{"formula": "CrRuO3", "sg": "R3c", "xc": "SCAN", "remark": "not the ground state", "net spin moment [μ_B/atom]": 0.00}